Relaxed structures from a DFT study of Ge on Si's site at the Si core of the Frank partial of vacancy type in SiC (P63mc)

They can include metastable forms and reference structures, such as a clean host or a free molecule. Learned potentials proposed many of the starting structures, and made any amorphous part.

The defect in the perfect supercell (C384GeSi383), relaxed in r2SCAN:
768
Lattice="15.992 -20.1532 0 15.992 20.1532 0 0 0 12.3107" pbc="T T T"
Si 17.769 -17.63 -0.001
C 17.769 -15.736 0
Si 15.992 -15.114 -0.001
C 10.661 -13.227 0
C 15.992 -13.225 0
C 21.323 -13.226 0
Si 14.215 -12.595 0
Si 19.546 -12.595 0
C 8.885 -10.702 0
C 14.215 -10.701 0
C 19.546 -10.701 0
Si 10.662 -10.078 0
Si 15.992 -10.077 0
Si 21.323 -10.077 0
C 10.662 -8.189 0
C 15.992 -8.189 0
C 21.323 -8.189 0
Si 7.109 -7.559 0
Si 12.439 -7.558 0
Si 17.769 -7.558 0
Si 23.099 -7.558 0
C 7.111 -5.665 -0.001
C 12.439 -5.663 0
C 17.769 -5.663 0
C 23.099 -5.664 0
Si 5.335 -5.042 -0.001
Si 10.663 -5.04 0
Si 15.992 -5.039 0
Si 21.322 -5.04 0
Si 26.652 -5.04 0
C 10.664 -3.151 0
C 15.992 -3.151 0
C 21.322 -3.151 0
C 26.651 -3.151 0
Si 8.887 -2.52 -0.001
Si 14.216 -2.52 0
Si 19.546 -2.52 0
Si 24.875 -2.52 0
C 3.555 -0.625 0.001
C 8.886 -0.625 0
C 14.216 -0.625 0
C 19.546 -0.625 0
C 24.876 -0.625 0
C 30.207 -0.625 -0.001
Si 5.333 -0.001 0
Si 10.662 -0.001 0
Si 15.992 -0.001 0
Si 21.322 -0.001 0
Si 26.653 -0.001 0
C 5.332 1.889 0
C 10.662 1.887 0
C 15.992 1.887 0
C 21.323 1.887 0
C 26.653 1.888 0
Si 7.109 2.519 0
Si 12.439 2.518 0
Si 17.769 2.518 0
Si 23.099 2.518 0
Si 28.43 2.519 0
C 7.108 4.414 0
C 12.438 4.413 0
C 17.769 4.413 0
C 23.1 4.413 0
C 28.43 4.414 0
Si 5.332 5.039 0
Si 10.662 5.037 0
Si 15.992 5.036 0
Si 21.323 5.037 0
Si 26.653 5.037 0
C 10.661 6.925 0
C 15.992 6.925 0
C 21.323 6.925 0
Si 8.884 7.557 0
Si 14.215 7.556 0
Si 19.546 7.556 0
Si 24.877 7.557 0
C 8.884 9.451 0
C 14.215 9.45 0
C 19.546 9.45 0
Si 10.661 10.075 0
Si 15.992 10.074 0
Si 21.324 10.073 -0.001
C 10.661 11.963 0
C 15.992 11.963 -0.001
C 21.325 11.961 -0.001
Si 12.438 12.594 0
Si 17.769 12.594 0
C 12.437 14.489 0
C 17.769 14.489 0
Si 15.102 -17.63 1.539
C 15.103 -15.736 1.539
Si 13.326 -15.114 1.539
Si 18.658 -15.114 1.539
C 13.326 -13.226 1.539
C 18.658 -13.225 1.539
Si 11.55 -12.596 1.539
Si 16.881 -12.595 1.539
C 11.55 -10.701 1.539
C 16.881 -10.701 1.539
C 22.211 -10.701 1.539
Si 7.997 -10.079 1.539
Si 13.327 -10.077 1.539
Si 18.657 -10.077 1.539
C 7.997 -8.19 1.539
C 13.327 -8.189 1.539
C 18.657 -8.189 1.539
C 23.988 -8.189 1.539
Si 9.774 -7.559 1.539
Si 15.104 -7.558 1.539
Si 20.434 -7.558 1.539
Si 25.764 -7.559 1.539
C 9.775 -5.664 1.539
C 15.104 -5.663 1.539
C 20.434 -5.663 1.539
C 25.764 -5.664 1.539
Si 7.999 -5.041 1.539
Si 13.328 -5.04 1.539
Si 18.657 -5.039 1.539
Si 23.987 -5.04 1.539
C 2.732 -3.174 1.539
C 8 -3.152 1.539
C 13.328 -3.151 1.539
C 18.657 -3.151 1.539
C 23.987 -3.151 1.539
C 29.318 -3.15 1.539
Si 6.225 -2.521 1.539
Si 11.551 -2.52 1.539
Si 16.881 -2.52 1.539
Si 22.21 -2.52 1.539
Si 27.54 -2.52 1.539
C 0.889 -0.555 1.539
C 6.221 -0.625 1.539
C 11.551 -0.625 1.539
C 16.881 -0.625 1.539
C 22.211 -0.625 1.539
C 27.541 -0.625 1.539
Si 2.673 0.015 1.539
Si 7.998 -0.001 1.539
Si 13.327 -0.002 1.539
Si 18.657 -0.001 1.539
Si 23.988 -0.001 1.539
Si 29.319 -0.001 1.539
C 2.671 1.899 1.539
C 7.997 1.888 1.539
C 13.327 1.887 1.539
C 18.657 1.887 1.539
C 23.988 1.887 1.539
C 29.319 1.888 1.539
Si 4.446 2.524 1.539
Si 9.774 2.518 1.539
Si 15.104 2.518 1.539
Si 20.434 2.518 1.539
Si 25.765 2.519 1.539
C 4.444 4.417 1.539
C 9.773 4.413 1.539
C 15.104 4.413 1.539
C 20.434 4.413 1.539
C 25.765 4.413 1.539
Si 7.997 5.037 1.539
Si 13.327 5.036 1.539
Si 18.657 5.037 1.539
Si 23.988 5.037 1.539
C 7.996 6.926 1.539
C 13.327 6.925 1.539
C 18.657 6.925 1.539
C 23.988 6.925 1.539
Si 6.219 7.557 1.539
Si 11.55 7.556 1.539
Si 16.881 7.556 1.539
Si 22.211 7.556 1.539
C 11.55 9.451 1.539
C 16.881 9.45 1.539
C 22.212 9.45 1.539
Si 7.996 10.075 1.539
Si 13.326 10.074 1.539
Si 18.658 10.074 1.539
C 13.326 11.963 1.539
C 18.659 11.963 1.539
Si 15.103 12.593 1.539
Si 20.439 12.59 1.539
C 15.103 14.489 1.539
C 20.443 14.481 1.539
Si 13.326 15.113 1.539
Si 18.669 15.102 1.539
Ge 16.881 17.634 1.539
Si 15.988 -20.138 3.084
C 15.989 -18.254 3.082
Si 17.77 -17.63 3.079
C 17.769 -15.736 3.078
Si 15.992 -15.114 3.078
C 10.661 -13.227 3.078
C 15.992 -13.225 3.078
C 21.323 -13.226 3.078
Si 14.215 -12.595 3.078
Si 19.546 -12.595 3.078
C 8.885 -10.702 3.078
C 14.215 -10.701 3.078
C 19.546 -10.701 3.078
Si 10.662 -10.078 3.078
Si 15.992 -10.077 3.078
Si 21.323 -10.077 3.078
C 10.662 -8.189 3.078
C 15.992 -8.189 3.078
C 21.323 -8.189 3.078
Si 7.109 -7.559 3.078
Si 12.439 -7.558 3.078
Si 17.769 -7.558 3.078
Si 23.099 -7.558 3.078
C 7.111 -5.665 3.078
C 12.439 -5.663 3.078
C 17.769 -5.663 3.078
C 23.099 -5.664 3.078
Si 5.335 -5.042 3.078
Si 10.663 -5.04 3.078
Si 15.992 -5.039 3.078
Si 21.322 -5.04 3.078
Si 26.652 -5.04 3.078
C 5.343 -3.152 3.082
C 10.664 -3.151 3.078
C 15.992 -3.151 3.078
C 21.322 -3.151 3.078
C 26.652 -3.151 3.078
Si 3.57 -2.522 3.083
Si 8.887 -2.52 3.078
Si 14.216 -2.52 3.078
Si 19.546 -2.52 3.078
Si 24.875 -2.52 3.078
C 3.555 -0.625 3.077
C 8.886 -0.625 3.078
C 14.216 -0.625 3.078
C 19.546 -0.625 3.078
C 24.876 -0.625 3.078
C 30.207 -0.625 3.079
Si 5.333 -0.001 3.078
Si 10.662 -0.001 3.078
Si 15.992 -0.001 3.078
Si 21.322 -0.001 3.078
Si 26.653 -0.001 3.078
C 5.332 1.889 3.078
C 10.662 1.887 3.078
C 15.992 1.887 3.078
C 21.323 1.887 3.078
C 26.653 1.888 3.078
Si 7.109 2.519 3.078
Si 12.439 2.518 3.078
Si 17.769 2.518 3.078
Si 23.099 2.518 3.078
Si 28.43 2.519 3.078
C 7.108 4.414 3.078
C 12.438 4.413 3.078
C 17.769 4.413 3.078
C 23.1 4.413 3.078
C 28.43 4.414 3.078
Si 5.332 5.039 3.078
Si 10.662 5.037 3.078
Si 15.992 5.036 3.078
Si 21.323 5.037 3.078
Si 26.653 5.037 3.078
C 10.661 6.925 3.078
C 15.992 6.925 3.078
C 21.323 6.925 3.078
Si 8.884 7.557 3.078
Si 14.215 7.556 3.078
Si 19.546 7.556 3.078
Si 24.877 7.557 3.078
C 8.884 9.451 3.078
C 14.215 9.45 3.078
C 19.546 9.45 3.078
Si 10.661 10.075 3.078
Si 15.992 10.074 3.078
Si 21.324 10.073 3.078
C 10.661 11.963 3.078
C 15.992 11.963 3.078
C 21.325 11.961 3.079
Si 12.438 12.594 3.078
Si 17.769 12.593 3.078
C 12.437 14.489 3.078
C 17.769 14.489 3.078
Si 15.986 15.101 3.087
C 15.959 16.979 3.133
Si 14.202 17.631 3.088
Si 15.102 -17.629 4.619
C 15.102 -15.736 4.618
Si 13.326 -15.114 4.617
Si 18.658 -15.114 4.617
C 13.326 -13.226 4.617
C 18.658 -13.226 4.617
Si 11.55 -12.596 4.617
Si 16.881 -12.595 4.617
C 11.55 -10.701 4.617
C 16.881 -10.701 4.617
C 22.211 -10.701 4.617
Si 7.997 -10.078 4.617
Si 13.327 -10.077 4.617
Si 18.657 -10.077 4.617
C 7.997 -8.19 4.617
C 13.327 -8.189 4.617
C 18.657 -8.189 4.617
C 23.988 -8.189 4.617
Si 9.774 -7.558 4.617
Si 15.104 -7.558 4.617
Si 20.434 -7.558 4.617
Si 25.764 -7.559 4.617
C 9.775 -5.664 4.617
C 15.104 -5.663 4.617
C 20.434 -5.663 4.617
C 25.764 -5.664 4.617
Si 7.999 -5.04 4.617
Si 13.328 -5.04 4.617
Si 18.657 -5.039 4.617
Si 23.987 -5.04 4.617
C 2.666 -3.15 4.616
C 8.001 -3.151 4.618
C 13.328 -3.151 4.617
C 18.657 -3.151 4.616
C 23.986 -3.151 4.616
C 29.308 -3.153 4.623
Si 6.226 -2.52 4.619
Si 11.551 -2.52 4.617
Si 16.881 -2.52 4.616
Si 22.21 -2.52 4.616
Si 27.536 -2.52 4.62
C 0.888 -0.625 4.616
C 6.221 -0.625 4.617
C 11.551 -0.625 4.617
C 16.881 -0.625 4.617
C 22.211 -0.625 4.617
C 27.54 -0.625 4.617
Si 2.666 -0.001 4.616
Si 7.997 -0.001 4.617
Si 13.327 -0.002 4.617
Si 18.657 -0.001 4.617
Si 23.987 -0.001 4.617
Si 29.317 -0.001 4.617
C 2.665 1.888 4.616
C 7.997 1.887 4.617
C 13.327 1.887 4.617
C 18.657 1.887 4.617
C 23.988 1.887 4.617
C 29.318 1.889 4.617
Si 4.443 2.519 4.616
Si 9.774 2.518 4.617
Si 15.104 2.518 4.617
Si 20.434 2.518 4.617
Si 25.765 2.519 4.617
C 4.442 4.414 4.616
C 9.773 4.413 4.617
C 15.104 4.413 4.617
C 20.434 4.413 4.617
C 25.765 4.413 4.617
Si 7.997 5.037 4.617
Si 13.327 5.036 4.617
Si 18.657 5.036 4.617
Si 23.988 5.037 4.617
C 7.996 6.926 4.617
C 13.327 6.925 4.617
C 18.657 6.925 4.617
C 23.988 6.925 4.617
Si 6.219 7.557 4.617
Si 11.55 7.556 4.617
Si 16.881 7.556 4.617
Si 22.211 7.556 4.617
C 11.549 9.45 4.617
C 16.881 9.45 4.617
C 22.212 9.45 4.617
Si 7.996 10.075 4.617
Si 13.326 10.073 4.617
Si 18.658 10.074 4.617
C 13.325 11.961 4.617
C 18.658 11.963 4.617
Si 15.101 12.59 4.619
Si 20.435 12.594 4.616
C 15.098 14.48 4.623
C 20.435 14.489 4.616
Si 13.323 15.111 4.619
Si 18.658 15.113 4.616
Si 16.877 17.632 4.631
C 15.991 -18.264 6.156
Si 17.769 -17.634 6.155
C 17.769 -15.739 6.155
Si 15.992 -15.114 6.156
C 10.661 -13.227 6.155
C 15.992 -13.226 6.156
C 21.323 -13.227 6.155
Si 14.215 -12.595 6.155
Si 19.546 -12.596 6.155
C 8.885 -10.702 6.155
C 14.215 -10.701 6.155
C 19.546 -10.701 6.155
Si 10.662 -10.078 6.155
Si 15.992 -10.077 6.155
Si 21.323 -10.078 6.155
C 10.662 -8.189 6.156
C 15.992 -8.189 6.155
C 21.322 -8.189 6.155
Si 7.108 -7.558 6.155
Si 12.439 -7.558 6.155
Si 17.769 -7.558 6.155
Si 23.099 -7.558 6.155
C 7.109 -5.664 6.155
C 12.439 -5.663 6.155
C 17.769 -5.663 6.155
C 23.099 -5.664 6.155
Si 5.332 -5.04 6.155
Si 10.663 -5.04 6.156
Si 15.992 -5.039 6.155
Si 21.322 -5.04 6.155
Si 26.651 -5.04 6.156
C 5.333 -3.151 6.155
C 10.664 -3.151 6.156
C 15.993 -3.151 6.155
C 21.322 -3.151 6.155
C 26.648 -3.152 6.157
Si 3.555 -2.52 6.155
Si 8.888 -2.52 6.156
Si 14.216 -2.52 6.155
Si 19.545 -2.52 6.155
Si 24.873 -2.52 6.156
C 3.554 -0.625 6.155
C 8.886 -0.625 6.156
C 14.216 -0.625 6.155
C 19.546 -0.625 6.155
C 24.875 -0.625 6.156
C 30.206 -0.625 6.156
Si -0.001 0 6.156
Si 5.332 -0.001 6.155
Si 10.662 -0.001 6.155
Si 15.992 -0.001 6.155
Si 21.322 -0.001 6.155
Si 26.652 -0.001 6.156
C 5.331 1.888 6.155
C 10.662 1.887 6.155
C 15.992 1.887 6.155
C 21.323 1.887 6.155
C 26.652 1.888 6.156
Si 7.108 2.518 6.155
Si 12.439 2.518 6.155
Si 17.769 2.518 6.155
Si 23.099 2.518 6.155
Si 28.429 2.519 6.156
C 7.108 4.413 6.155
C 12.438 4.413 6.155
C 17.769 4.413 6.155
C 23.099 4.413 6.155
C 28.43 4.414 6.155
Si 5.331 5.037 6.155
Si 10.662 5.037 6.155
Si 15.992 5.036 6.155
Si 21.323 5.037 6.155
Si 26.653 5.037 6.155
C 10.661 6.925 6.155
C 15.992 6.925 6.155
C 21.323 6.925 6.155
Si 8.884 7.556 6.155
Si 14.215 7.556 6.155
Si 19.546 7.556 6.155
Si 24.877 7.557 6.155
C 14.215 9.45 6.155
C 8.884 9.451 6.155
C 19.546 9.451 6.155
Si 10.661 10.074 6.155
Si 15.992 10.073 6.156
Si 21.323 10.075 6.155
C 10.66 11.963 6.155
C 15.992 11.96 6.156
C 21.323 11.964 6.155
Si 12.437 12.593 6.156
Si 17.769 12.594 6.155
C 12.435 14.488 6.157
C 17.768 14.489 6.155
Si 15.99 15.111 6.157
C 15.989 17 6.163
Si 14.212 17.632 6.158
Si 15.103 -17.634 7.694
C 15.103 -15.739 7.694
Si 13.326 -15.115 7.694
Si 18.657 -15.115 7.694
C 13.327 -13.227 7.694
C 18.658 -13.227 7.694
Si 11.55 -12.596 7.694
Si 16.881 -12.595 7.694
C 11.55 -10.701 7.694
C 16.881 -10.701 7.694
C 22.211 -10.702 7.694
Si 7.996 -10.078 7.694
Si 13.327 -10.077 7.694
Si 18.657 -10.077 7.694
C 7.997 -8.189 7.694
C 13.327 -8.189 7.694
C 18.657 -8.189 7.694
C 23.987 -8.19 7.694
Si 9.774 -7.558 7.694
Si 15.104 -7.558 7.694
Si 20.434 -7.558 7.694
Si 25.764 -7.559 7.694
C 9.774 -5.663 7.694
C 15.104 -5.663 7.694
C 20.434 -5.663 7.694
C 25.762 -5.664 7.694
Si 7.997 -5.04 7.694
Si 13.328 -5.039 7.694
Si 18.657 -5.039 7.694
Si 23.986 -5.04 7.694
C 2.666 -3.151 7.694
C 7.998 -3.151 7.694
C 13.328 -3.151 7.694
C 18.657 -3.151 7.694
C 23.985 -3.151 7.694
C 29.315 -3.152 7.694
Si 6.221 -2.52 7.694
Si 11.552 -2.52 7.694
Si 16.881 -2.52 7.694
Si 22.209 -2.52 7.694
Si 27.538 -2.52 7.694
C 0.888 -0.625 7.694
C 6.22 -0.625 7.694
C 11.551 -0.625 7.694
C 16.881 -0.625 7.694
C 22.21 -0.625 7.694
C 27.541 -0.625 7.694
Si 2.666 -0.001 7.694
Si 7.997 -0.001 7.694
Si 13.328 -0.001 7.694
Si 18.657 -0.001 7.694
Si 23.987 -0.001 7.694
Si 29.317 -0.001 7.694
C 2.665 1.888 7.694
C 7.997 1.887 7.694
C 13.327 1.887 7.694
C 18.657 1.887 7.694
C 23.987 1.887 7.694
C 29.318 1.888 7.694
Si 4.442 2.519 7.694
Si 9.773 2.518 7.694
Si 15.104 2.518 7.694
Si 20.434 2.518 7.694
Si 25.764 2.519 7.694
C 4.442 4.414 7.694
C 9.773 4.413 7.694
C 15.104 4.413 7.694
C 20.434 4.413 7.694
C 25.765 4.413 7.694
Si 7.996 5.037 7.694
Si 13.327 5.036 7.694
Si 18.657 5.036 7.694
Si 23.988 5.037 7.694
C 7.996 6.926 7.694
C 13.327 6.925 7.694
C 18.658 6.925 7.694
C 23.988 6.926 7.694
Si 6.219 7.557 7.694
Si 11.55 7.556 7.694
Si 16.881 7.555 7.694
Si 22.211 7.556 7.694
C 16.881 9.449 7.694
C 11.549 9.45 7.694
C 22.212 9.451 7.694
Si 7.996 10.075 7.694
Si 13.326 10.073 7.694
Si 18.658 10.074 7.694
C 13.326 11.962 7.694
C 18.658 11.963 7.694
Si 15.103 12.592 7.694
Si 20.435 12.595 7.694
C 15.101 14.487 7.694
C 20.435 14.49 7.694
Si 13.324 15.112 7.694
Si 18.657 15.113 7.694
Si 16.879 17.633 7.694
C 15.991 -18.264 9.233
Si 17.769 -17.634 9.233
C 17.769 -15.739 9.233
Si 15.992 -15.114 9.232
C 10.661 -13.227 9.233
C 15.992 -13.226 9.233
C 21.323 -13.227 9.233
Si 14.215 -12.595 9.233
Si 19.546 -12.596 9.233
C 8.885 -10.702 9.233
C 14.215 -10.701 9.233
C 19.546 -10.701 9.233
Si 10.662 -10.078 9.233
Si 15.992 -10.077 9.233
Si 21.323 -10.077 9.233
C 10.662 -8.189 9.233
C 15.992 -8.189 9.233
C 21.322 -8.189 9.233
Si 7.108 -7.558 9.233
Si 12.439 -7.558 9.233
Si 17.769 -7.558 9.233
Si 23.099 -7.558 9.233
C 7.109 -5.664 9.233
C 12.439 -5.663 9.233
C 17.769 -5.663 9.233
C 23.099 -5.664 9.233
Si 5.332 -5.04 9.233
Si 10.663 -5.04 9.233
Si 15.992 -5.039 9.233
Si 21.322 -5.04 9.233
Si 26.651 -5.04 9.232
C 5.332 -3.151 9.233
C 10.664 -3.151 9.232
C 15.993 -3.151 9.233
C 21.322 -3.151 9.233
C 26.648 -3.152 9.231
Si 3.555 -2.52 9.233
Si 8.888 -2.52 9.232
Si 14.216 -2.52 9.233
Si 19.545 -2.52 9.233
Si 24.873 -2.52 9.232
C 3.554 -0.625 9.233
C 8.886 -0.625 9.233
C 14.216 -0.625 9.233
C 19.546 -0.625 9.233
C 24.875 -0.625 9.233
C 30.206 -0.625 9.232
Si -0.001 0 9.232
Si 5.332 -0.001 9.233
Si 10.662 -0.001 9.233
Si 15.992 -0.001 9.233
Si 21.322 -0.001 9.233
Si 26.652 -0.001 9.233
C 5.331 1.888 9.233
C 10.662 1.887 9.233
C 15.992 1.887 9.233
C 21.323 1.887 9.233
C 26.652 1.888 9.233
Si 7.108 2.518 9.233
Si 12.439 2.518 9.233
Si 17.769 2.518 9.233
Si 23.099 2.518 9.233
Si 28.429 2.519 9.233
C 7.108 4.413 9.233
C 12.438 4.413 9.233
C 17.769 4.413 9.233
C 23.099 4.413 9.233
C 28.43 4.414 9.233
Si 5.331 5.037 9.233
Si 10.662 5.037 9.233
Si 15.992 5.036 9.233
Si 21.323 5.037 9.233
Si 26.653 5.037 9.233
C 10.661 6.925 9.233
C 15.992 6.925 9.233
C 21.323 6.925 9.233
Si 8.884 7.556 9.233
Si 14.215 7.556 9.233
Si 19.546 7.556 9.233
Si 24.877 7.557 9.233
C 14.215 9.45 9.233
C 8.884 9.451 9.233
C 19.546 9.451 9.233
Si 10.661 10.074 9.233
Si 15.992 10.073 9.232
Si 21.323 10.075 9.233
C 10.66 11.963 9.233
C 15.992 11.96 9.232
C 21.323 11.964 9.233
Si 12.437 12.593 9.233
Si 17.769 12.594 9.233
C 12.435 14.488 9.232
C 17.768 14.489 9.233
Si 15.99 15.111 9.231
C 15.989 17 9.225
Si 14.212 17.632 9.231
Si 15.102 -17.629 10.769
C 15.102 -15.736 10.77
Si 13.326 -15.114 10.771
Si 18.658 -15.114 10.771
C 13.326 -13.226 10.772
C 18.658 -13.226 10.772
Si 11.55 -12.596 10.772
Si 16.881 -12.595 10.772
C 11.55 -10.701 10.772
C 16.881 -10.701 10.772
C 22.211 -10.701 10.772
Si 7.997 -10.078 10.772
Si 13.327 -10.077 10.772
Si 18.657 -10.077 10.772
C 7.997 -8.19 10.771
C 13.327 -8.189 10.772
C 18.657 -8.189 10.772
C 23.988 -8.189 10.772
Si 9.774 -7.558 10.772
Si 15.104 -7.558 10.772
Si 20.434 -7.558 10.772
Si 25.764 -7.559 10.772
C 9.775 -5.664 10.771
C 15.104 -5.663 10.772
C 20.434 -5.663 10.772
C 25.764 -5.664 10.772
Si 7.999 -5.04 10.771
Si 13.328 -5.04 10.772
Si 18.657 -5.039 10.772
Si 23.987 -5.04 10.772
C 2.666 -3.15 10.773
C 8.001 -3.151 10.77
C 13.328 -3.151 10.772
C 18.657 -3.151 10.772
C 23.986 -3.151 10.772
C 29.308 -3.153 10.765
Si 6.226 -2.52 10.769
Si 11.551 -2.52 10.772
Si 16.881 -2.52 10.772
Si 22.21 -2.52 10.772
Si 27.536 -2.52 10.769
C 0.888 -0.625 10.772
C 6.221 -0.625 10.771
C 11.551 -0.625 10.772
C 16.881 -0.625 10.772
C 22.211 -0.625 10.772
C 27.54 -0.625 10.771
Si 2.666 -0.001 10.772
Si 7.997 -0.001 10.772
Si 13.327 -0.002 10.772
Si 18.657 -0.001 10.772
Si 23.987 -0.001 10.772
Si 29.317 -0.001 10.771
C 2.665 1.888 10.772
C 7.997 1.888 10.772
C 13.327 1.887 10.772
C 18.657 1.887 10.772
C 23.988 1.887 10.772
C 29.318 1.889 10.771
Si 4.443 2.519 10.772
Si 9.774 2.518 10.772
Si 15.104 2.518 10.772
Si 20.434 2.518 10.772
Si 25.765 2.519 10.772
C 4.442 4.414 10.772
C 9.773 4.413 10.772
C 15.104 4.413 10.772
C 20.434 4.413 10.772
C 25.765 4.413 10.772
Si 7.996 5.037 10.772
Si 13.327 5.036 10.772
Si 18.657 5.036 10.772
Si 23.988 5.037 10.772
C 7.996 6.926 10.772
C 13.327 6.925 10.772
C 18.657 6.925 10.772
C 23.988 6.925 10.772
Si 6.219 7.557 10.772
Si 11.55 7.556 10.772
Si 16.881 7.556 10.772
Si 22.211 7.556 10.772
C 11.549 9.45 10.772
C 16.881 9.45 10.772
C 22.212 9.45 10.771
Si 7.996 10.075 10.772
Si 13.326 10.073 10.772
Si 18.658 10.074 10.772
C 13.325 11.961 10.771
C 18.658 11.963 10.772
Si 15.101 12.589 10.769
Si 20.435 12.594 10.772
C 15.098 14.48 10.765
C 20.435 14.489 10.772
Si 13.323 15.111 10.77
Si 18.658 15.113 10.772
Si 16.877 17.632 10.758
Si 15.988 -20.138 12.304
C 15.989 -18.254 12.306
C 5.343 -3.152 12.306
Si 3.57 -2.522 12.306
Si 15.986 15.101 12.301
C 15.959 16.979 12.255
Si 14.202 17.632 12.3
